Simulation summary

[RPBE] Ta (Im-3m), C migration by the interstitial mechanism, path: the lowest for long-range travel (remark: the same calculation in PBEsol missed its lab check): volume of migration, defined as +∂Em/∂p = 1.2 Å3, strain derivative of the migration barrier for biaxial strain in the (110) plane (tensile positive), minimum over orientations = -38 meV/%, biaxial strain sensitivity of the activation energy for migration, (110) plane, tension positive, signed maximum over orientations = 34 meV/%, min. dE_m/dε over orientations (uniaxial stress ∥ [100], tensile ε > 0) = -36 meV/%, highest change in migration barrier per unit tensile strain over all orientations, uniaxial stress along [100] = 62 meV/%